First-principles data

otherwise Cl-saturated Si(001)(2×1), reaction Si2H6(g) → Si2H5* + H* (dissociative adsorption) at the two atoms of one dimer (bare Si and bare Si), surface supercell of 2.36 nm² by RPBE//r2SCAN+rVV10 (remark: r2SCAN+rVV10 missed its lab check on barriers) => activation barrier (from the adsorbed state) 0.34 eV, transition-state energy (relative to the separated reactants) 0.33 eV, reverse barrier 1.88 eV
hydroxylated α-cristobalite SiO₂(101) with 4.9 single silanols per nm², reaction O-H* + HfBr4 → O-HfBr3* + HBr (first ligand exchange), surface supercell of 1.63 nm² by rev-vdW-DF2//r2SCAN+rVV10 (remark: r2SCAN+rVV10 missed its lab check on barriers; a lower path may exist) => activation barrier (from the adsorbed state) 0.59 eV, transition-state energy (relative to the separated reactants) -0.24 eV, reverse barrier (from an intermediate) 0.56 eV, overall barrier (largest rise from any state to a later one, desorption included) 0.59 eV